Q: What does HISS give for As substituting for Ga in cubic gallium(III) phosphide (spin-polarized, total moment 0 μB at charge state +2 and 1 μB at charge state +1) (remark: the same atoms are lower as another defect; such values missed their lab check)?
A: The vertical emission energy if radiative (electron capture at charge +2) is 1.22 eV, the vertical photoionization energy (electron release from charge +1) is 1.76 eV, the vertical emission energy if radiative (hole capture at charge +1) is 0.78 eV and the vertical photoionization energy (hole release from charge +2) is 1.32 eV.

Task: estimate the LAK on r²SCAN geometries result for a Zn atom (bonded to 4 O; 3.87 Å from the defect) at an O vacancy holding two H (charge +2; as one H on metal and a hydroxyl; the missing O was bonded to 3 In and 1 Zn; nearest metals Zn at 1.9 Å, In at 2.1 Å, In at 2.2 Å, Ga at 3.7 Å and In at 3.8 Å) in amorphous In-Ga-Zn oxide (In:Ga:Zn = 2:1:2) (remark: such values missed their lab check; a learned potential made the glass; the sign means little, as η is near 1).
Answer: quadrupole coupling C_Q of ⁶⁷Zn 21.3 MHz

Q: What does rev-vdW-DF2 give for In in place of one Mo atom 4.6 Å below the Si-terminated hexagonal MoSi2(10-11) surface (remark: this method missed its lab check on pure metals)?
A: The substitution energy (In taken from gaseous InH3 minus 3/2 H2, Mo returned to solid Mo) is 2.46 eV.

Q: What does RPBE on r²SCAN geometries give for Sn on N's site in NbN (space group P-6m2) (remark: not checked against measurements)?
A: The solution energy (against bulk Sn and N2) is 10.32 eV.

Q: What does transition-state theory with Eckart tunneling on PW6B95-D3(BJ)//ωB97X-D3(BJ) (ωB97X-V for some structures) give for the gas-phase ligand exchange Ru(acac)2(CO)2 + Al(CH3)3 → Ru(acac)(CH3)(CO)2 + Al(acac)(CH3)2 (acac: acetylacetonate) (remark: not checked against measurements)?
A: The log10 of the rate constant in cm³ molecule⁻¹ s⁻¹ (100 °C, high-pressure limit) is -17.6, the log10 of the rate constant in cm³ molecule⁻¹ s⁻¹ (200 °C, high-pressure limit) is -17.2, the log10 of the rate constant in cm³ molecule⁻¹ s⁻¹ (300 °C, high-pressure limit) is -16.8 and the log10 of the rate constant in cm³ molecule⁻¹ s⁻¹ (400 °C, high-pressure limit) is -16.5.

Task: estimate the r²SCAN+rVV10 result for the band of the in-plane vibration of H bonded to three Ir (the lower in wavenumber of 2 such; one mode per cell) at the reacting site before the step F* + H* → HF (earlier: HF dissociates at a bond to H) on bare Ir(111) surface (simulation cell of 1.0 nm²) (remark: such values missed their lab check in r2SCAN+rVV10).
Answer: harmonic wavenumber 670 cm-1 and harmonic wavenumber with D in place of H 474 cm-1

Q: What does r²SCAN on HSE06 geometries give for a pair made of Ga substituting for Al and a Cu interstitial defect in corundum (aluminum oxide) (charge +2, spin 1/2, about C1 symmetry, nucleus: O with 1 Cu at 1.90 Å, 3 Al at 1.90 to 2.09 Å and 1 Ga at 2.17 Å, 1.9 Å from the atom with the most spin)?
A: The quadrupole coupling eQVzz/h of ¹⁷O is 2.74 MHz and the net spin on the atom (in its Voronoi cell) is 0.110 electrons.

Q: What does optB88-vdW//rev-vdW-DF2 give for HCOOH* → CHOH* + O* on acac-precovered Mo(110) (2.3 acac/nm²) (1.75 nm² cell, acac: acetylacetonate) (remark: the same calculation in rev-vdW-DF2 missed its lab check on clean surfaces' barriers; the layer has a lower arrangement that the search missed; any barrier to entering the layer is left out)?
A: The energy of the transition state relative to the gas-phase reactant is -1.17 eV.

Task: estimate the PBEsol ΔSCF on r²SCAN+rVV10 geometries result for an In atom (in C2H6In; bonded to 2 C, and to 2 O of the surface) of the adsorbed product of the step InMe3 → InMe2* + Me* on bare rutile TiO2(110) (coverage 0.87 per nm²) (remark: its lab check passed, but had no case like this; its calibration, in a metal, may not carry over; the product may have lower forms).
Answer: core-level In 3d5/2 binding energy (from the vacuum level of the adsorbate-free surface, calibrated to one measured line) 450.50 eV

Task: estimate the PW6B95-D3(BJ)//ωB97X-D3(BJ) result for the gas-phase reaction between TaCl5 and SiHCl yielding the insertion product Ta(SiHCl2)Cl4 (remark: the same calculation in ωB97M-V missed its lab check on transition metals' reaction enthalpies; an atom bridges the metal and another atom in the product).
Answer: reaction enthalpy at 298 K -172.8 kJ/mol

Q: What does RPBE//rev-vdW-DF2 give for CH3* on Al-terminated RuAl(100) precovered with 14.9 Al*/nm² (A = 1.07 nm²) (remark: the same calculation in rev-vdW-DF2 missed its lab check on clean surfaces; the layer is metastable)?
A: The adsorption energy (negative if bound) is -2.07 eV and the change in adsorption energy from the clean surface (positive if weaker) is -0.04 eV.

Task: estimate the B2GP-PLYP-D3(BJ)//ωB97X-D3(BJ) result for gaseous LaCl3(PMe3) (name: trichloro(trimethylphosphine)lanthanum) (remark: not checked against measurements).
Answer: vertical ionization energy 9.62 eV, adiabatic ionization energy 8.28 eV, vertical electron affinity 0.22 eV, adiabatic electron affinity 0.70 eV and anion vertical detachment energy 1.16 eV

Task: estimate the CCSD(T)//ωB97X-D3(BJ) result for the gas-phase dissociative electron attachment e⁻ + PGMEA → CH3OCH2CH(CH3)OCO⁻ + CH3 (parent molecule: 1-methoxy-2-propyl acetate) (remark: not checked against measurements).
Answer: thermochemical threshold energy at 0 K 2.47 eV

Task: estimate the HISS result for Zn on Si's site near the interface of amorphous SiO2 on amorphous InGaZnO4 (0.5 Å into the amorphous SiO2 from interface 2, at a site bonded to 4 O, Fermi level at the VBM of amorphous InGaZnO4, against hcp Zn and Si) (remark: one site in one model; includes a wider rearrangement of the stack; not converged with the cell's size; a hybrid's energy for a metal is a doubtful reference; not checked against measurements).
Answer: formation energy (charge -1) 9.24 eV and formation energy (charge -2) 11.25 eV

Q: What does r²SCAN on PBEsol geometries give for randomly placed Ar atoms on Co sites in CoSi2 (space group Fm-3m) (2.9 per 100 lattice sites, or 9% of the Co sites) (remark: many defects may have changed form on relaxing)?
A: The rough share of the projected density of states at the Fermi level (on Co) is 73 %, the rough share of the projected density of states at the Fermi level (on Si) is 26 % and the rough share of the projected density of states at the Fermi level (on Ar) is 1 %.

Task: estimate the DFT-PBEsol result for Cu adatom on Cu(110), 3% biaxial compression (remark: not checked against measurements).
Answer: barrier for exchange with a surface atom 0.261 eV

Task: estimate the DFT-PBEsol result for the band of the antisymmetric Al-C stretch of CH3 bonded to Al (mixed with the skeletal bend at Al bonded to two C and two O; one mode per cell) at the reacting site before the step O-H* + O-AlMe2* → (O)2AlMe* + CH4 (earlier: AlMe3 monomer binds at O-H and loses Me as CH4) on amorphous InGaZnO4 with a surface OH density of 6.9 nm⁻² (simulation cell of 1.2 nm²) (remark: one small patch, and a learned potential made the glass).
Answer: mean length of the stretching bonds 1.972 Å

Task: estimate the DFT (r2SCAN) result for a Ga dangling bond (backed by three As) with added OH near the interface of HfO2 on GaAs(110) (0.9 Å deep in GaAs from interface 2, the bottom (110) face of GaAs in contact with HfO2) (remark: one site in one model; the site was built around H, so may be tight; a lower structure may be missing; the passivant also bonds to other atoms; not checked against measurements).
Answer: passivation reaction energy (negative if exothermic) exchanging atoms with O2 molecules and H2 molecules (Fermi level at mid-gap of GaAs) -3.71 eV and passivation reaction energy (negative if exothermic) from H2O, releasing 1/2 H2 (Fermi level at mid-gap of GaAs) -1.23 eV

Task: estimate the DD-PBE0 on HSE06 geometries result for Pd on Zr's site in monoclinic ZrO2 (space group P21/c) (charge -3, spin 1/2, about C1 symmetry).
Answer: net spin on all the O atoms 0.21 electrons, net spin on all the Pd atoms 0.75 electrons and net spin on all the Zr atoms 0.03 electrons

Task: estimate the hybrid DFT (HSE06) result for Br substituting for Se in MgZn7Se8 (space group F-43m, No. 216) (ordered alloy, 16e, local environment 3Zn+1Mg, average bond 2.47 Å).
Answer: distance from the Br atom to its nearest neighbour, Mg (charge +1) 2.59 Å and displacement of the Br atom from the lattice site (charge +1) 0.02 Å

Q: What does DD-r²SCAN give for a pair made of Ge substituting for Ga and a vacant N site in α-gallium(III) nitride (total spin moment of 0 μB in the +2 charge state and 1 μB in the +1 charge state, with a metastable structure in the +1 charge state) (remark: the pair isn't bound at some charges)?
A: The mass-weighted displacement ΔQ between the charge states (+2/+1) is 3.78 amu^½ Å and the largest displacement of an atom between the charge states (+2/+1) is 0.25 Å.

Task: estimate the harmonic transition-state theory on rev-vdW-DF2 result for the Si3H8* → SiH3SiH2SiH2* + H* step on RhSi(011) with Si termination, MnP prototype, axes b < a < c, and 10.1 F per nm² preadsorbed (A = 1.58 nm²) (remark: this method missed its lab check on clean surfaces' barriers; the layer has a lower arrangement that the search missed; the surface itself rearranges; counts from the reactant's rearranged layer; may include a further rebuilding of the surface; a lower path, on which other bonds change too, may exist; the barrier may be too low, as DFT didn't follow the whole path; any barrier to entering the layer is left out; DFT didn't follow the whole path).
Answer: log10 of the reaction probability per collision from the gas (300 °C, if the layer doesn't block it) 0.0

Task: estimate the RPBE result for cobalt (Co) (space group P63/mmc, No. 194) (under uniaxial strain perpendicular to (0001), in-plane lattice parameters fixed) (remark: not checked against measurements; in PBEsol an instability sets in before the peak).
Answer: ideal strength in uniaxial strain (first peak of the true stress) 32.6 GPa and engineering tensile strain at the peak stress 24 %

Task: estimate the transition-state theory with Eckart tunneling on ωB97M-V//ωB97X-D3(BJ) result for the gas-phase abstraction Sc(MeCp)3 + OH → Sc(cyclo[C(CH2)CHCHCHCH])(MeCp)2 + H2O (remark: not checked against measurements; in ωB97M-V at 300 °C it's limited by collisions, so only an upper bound; overstated, as the saddle lies below the reactants).
Answer: log10 of the rate constant in cm³ molecule⁻¹ s⁻¹ (100 °C, high-pressure limit) -9.3, log10 of the rate constant in cm³ molecule⁻¹ s⁻¹ (200 °C, high-pressure limit) -9.2, log10 of the rate constant in cm³ molecule⁻¹ s⁻¹ (300 °C, high-pressure limit) -9.2 and log10 of the rate constant in cm³ molecule⁻¹ s⁻¹ (400 °C, high-pressure limit) -9.1

Q: What does PBEsol ΔSCF on r²SCAN+rVV10 geometries give for a C atom (bonded to 3 H and O; one of 5 alike) of intact adsorbed Ta(OMe)5 on α-cristobalite SiO2(101) with 4.9 single silanols per nm² (coverage 0.61 per nm²) (remark: its lab check passed, but had no case like this)?
A: The core-level C 1s binding energy (from the vacuum level of the adsorbate-free surface, calibrated to one measured line) is 291.51 eV.

Task: estimate the DFT (r2SCAN) result for a Ga atom (bonded to 5 O; to 4 O without the defect; 3.44 Å from the defect) at an O vacancy (charge +2; the missing O was bonded to 2 In and 2 Zn; nearest metals Zn at 1.8 Å, Zn at 2.0 Å, In at 2.4 Å, In at 2.4 Å and Ga at 3.1 Å) in a-InGaZnO (In:Ga:Zn = 5:1:3) (remark: not checked against measurements; a learned potential made the glass; includes a lasting rearrangement of the glass; without the cell's charged background, about 0.2 eV higher per unit of positive charge; with the core hole its sign may differ).
Answer: initial-state Ga 1s binding-energy shift (relative to its element's mean in the defect-free film) -0.10 eV and initial-state Ga 1s binding-energy shift (relative to the same atom without the defect) -0.30 eV

Task: estimate the B3LYP-D4/C-PCM result for the third intermediate of the wet etch of Si₃N₄ by aqueous H3PO4, for cleavage of the Si-N bond of the cluster Si(NH2)2(OH)-NHSiH3 (4 further explicit waters, etchant at 1 mol/L, associative path; at this point: adduct).
Answer: Si-N distance (bond to the leaving group) 1.801 Å

Q: What does DFT (r2SCAN) give for a free-standing 0.73 nm thick (100) film of PtAl (space group P213) (6 atomic layers, both faces Al/Pt-terminated and cut 0.92 Å above the next Al/Pt layer, with 4.2 N atoms/nm² adsorbed in an ordered layer on the top face) (remark: the adsorbed layer is unstable against desorbing as molecules)?
A: The density of states at the Fermi level (per atom of the conductor) is 0.298 states/(eV atom).

Q: What does ωB97M-V//ωB97X-D3(BJ) give for the gas-phase abstraction Zn(C2H5)2 + O → Zn(CH3CH)(C2H5) + OH (remark: this method missed its lab check on activation energies; the saddle lies below the separated products)?
A: The activation enthalpy at 298 K (from separated reactants, triplet path) is -91.5 kJ/mol.

Task: estimate the LAK on r²SCAN geometries result for an O atom (bonded to 1 In and 2 Ga; 2.70 Å from the defect) at an O vacancy (charge 0; the missing O was bonded to 3 Ga; nearest metals Ga at 1.6 Å, Ga at 2.5 Å, Zn at 2.6 Å, Ga at 2.6 Å and Ga at 3.3 Å) in a-InGaZnO (In:Ga:Zn = 1:3:2) (remark: such values missed their lab check; a learned potential made the glass; the sign means little, as η is near 1).
Answer: quadrupole coupling C_Q of ¹⁷O -3.25 MHz

Q: What does DFT (r2SCAN) give for a recoiling O atom in HfO2 (monoclinic baddeleyite structure, axes a < b < c, β = 99°, bonded to 4 Hf, 192-atom cell at 0 K, kicked about 3° off the line of one of its bonds, away from that neighbour, 43° from pointing at a bonded neighbour, 129° from the c axis, on a line that passes 0.9 Å from the O atom 3.7 Å ahead, one trajectory after a recoil of 35.7 eV) (remark: not checked against measurements)?
A: The energy stored in the relaxed damage is 5.39 eV.

Task: estimate the transition-state theory with Eckart tunneling on CCSD(T)//ωB97X-D3(BJ) result for the gas-phase ligand exchange SiH3F + BH3 → SiH4 + BH2F (remark: not checked against measurements).
Answer: log10 of the rate constant in cm³ molecule⁻¹ s⁻¹ (100 °C, high-pressure limit) -21.1, log10 of the rate constant in cm³ molecule⁻¹ s⁻¹ (200 °C, high-pressure limit) -19.3, log10 of the rate constant in cm³ molecule⁻¹ s⁻¹ (300 °C, high-pressure limit) -18.1 and log10 of the rate constant in cm³ molecule⁻¹ s⁻¹ (400 °C, high-pressure limit) -17.3